First-principles data

bare Ru(0001) surface, dichlorobis(cyclopentadienyl)hafnium adsorbed on a full inhibitor layer of (dimethylamino)trimethylsilane (bound by SiMe3(NMe2) → SiC5H14N* + ½ H2; 1.9 per nm²), less one molecule per cell,, supercell area of 1.57 nm² / transition-state theory on r2SCAN+rVV10 (remark: not checked against measurements; with estimated vibrations) / activation energy for molecular desorption from the Arrhenius equation at 250 °C: 1.91 eV / log10 of the prefactor of molecular desorption in s⁻¹ at 250 °C: 19.2 / 150 °C rate constant for desorption as the intact molecule, as log10(k/s⁻¹): -3.6 / 250 °C rate constant for desorption as the intact molecule, as log10(k/s⁻¹): 0.8 / 350 °C rate constant for desorption as the intact molecule, as log10(k/s⁻¹): 3.7
amorphous InGaZnO4 of low density (4.75 g/cm³), O atom (bonded to 2 In and 1 Ga; to 2 In, 1 Ga and 1 Zn without the defect; 3.17 Å from the defect) at an O vacancy holding one H (charge +1; as H on metal; the missing O was bonded to 2 Ga and 1 Zn; nearest metals Zn at 2.0 Å, Ga at 2.5 Å, Ga at 3.3 Å, In at 3.6 Å and In at 3.7 Å) / LAK on r2SCAN geometries (remark: such values missed their lab check; a learned potential made the glass; includes a lasting rearrangement of the glass) / ¹⁷O quadrupole coupling C_Q (eQV_zz/h): 3.92 MHz
monoclinic hafnia, Na atom occupying a Hf lattice site, charge -2, spin 1/2, about C1 symmetry, nucleus: O with 2 Hf at 2.04 to 2.10 Å, 1 O at 2.15 Å and 1 Na at 2.36 Å, with the most spin / HSE06 (remark: this charge is never the stable one) / a$_{iso}$(¹⁷O): -38.6 MHz / axial component of the ¹⁷O hyperfine tensor, (A∥ − A$_{iso}$)/2: -110 MHz / quadrupolar coupling constant χ of oxygen-17: -12.0 MHz / asymmetry parameter η: 0.23 / ∫(ρ↑ − ρ↓) dV over the atom's Voronoi cell: 0.700 electrons / l = 0 projected spin population in the atom's PAW sphere: 0.010 electrons
substrate-free Hf$_{0.5}$Zr$_{0.5}$O$_2$ film with a thickness of 6 cation layers, cut parallel to the (001) plane of the polar Pca21 crystal, c is the polar axis, cation planes alternate between Hf and Zr, top and bottom surfaces each gain 2 H$_2$O per cell (26 Å²), face names follow the as-cut polarization / PBEsol on r2SCAN+rVV10 geometries (remark: not checked against measurements; the film left that phase as it relaxed, and what it became depends on the search; sensitive to the arrangement of H) / vacuum level (VL) offset of the +P face with respect to the −P face: 0.00 eV